Calculated properties

* Fr2CoCrS4 in Fddd: r2SCAN+rVV10 formation energy from the elements -1.03 eV/atom
* Y5Mg in Cm: r²SCAN modulus of elasticity in shear 19.5 GPa, E 50.3 GPa, lateral contraction ratio ν 0.29, theoretical density 4.09 g cm⁻³, hydrostatic bulk modulus 39.9 GPa, universal anisotropic index 1.2
* K3Bi2(PO4)3 in C2/c: HSE calculated smallest direct gap 5.35 eV, calculated SOC-corrected band gap 4.53 eV, calculated direct band gap with SOC 4.54 eV
* KBi3O4Cl2 in Cmcm: r²SCAN E_hull 0.0 meV/atom, cohesive energy of the solid 3.71 eV/atom, theoretical density 6.74 g cm⁻³, SOC-corrected formation energy -1.411 eV/atom
* ScMn3B2 in P6/mmm: r²SCAN Fermi-level density of states 0.47 per eV per atom
* LaPd2Zn4 in P42/mnm: r²SCAN spectral width of the indefinite-permittivity range 0.00 eV, absorptive part ε2 of the interband dielectric function averaged from 800 to 2500 nm 35
* Hg2SnF8 in C2/m: HSE calculated smallest direct gap 3.79 eV, calculated SOC-corrected band gap 3.26 eV, calculated direct band gap with SOC 3.63 eV
* NaTl2InBr4 in P2/m: r2SCAN+rVV10 E_hull 53 meV/atom, cohesive energy of the solid 2.86 eV/atom, theoretical density 5.40 g cm⁻³, SOC-corrected formation energy -1.014 eV/atom
* Ba2IrPd3Sb4 in P-4m2: r²SCAN antimony 5s occupation number per atom 1.7, occupied Sb 5s band centre relative to EF -9.70 eV, antimony 5p occupation number per atom 3.7, occupied Sb 5p band centre relative to EF -3.37 eV
* Dy4NiGa12 in Im-3m: r²SCAN formation energy from the elements -0.61 eV/atom
* Sr3Pd2Sn3 in C2/m: r²SCAN plasma frequency ωp 3.50 eV, vF,rms 5.02 ×10⁵ m/s, λ × ρ0 22.5 ×10⁻¹⁶ Ω m², ωp,min 2.46 eV, highest plasma frequency ωp in any direction 4.21 eV, ρ × λ (best axis) 17.9 ×10⁻¹⁶ Ω m²
* Np2Mo3Si4 in P21/c: r²SCAN stiffness coefficient c46 4.6 GPa